Computed values

Formula & Functional & Boundary energy [J/m²] & Segregation energy [eV per solute] & Boundary expansion [Å] \\
\hline
Al Σ5(210) grain boundary co-doped with Cu and Zr & PBE & -0.017 & -0.611 & 0.927 \\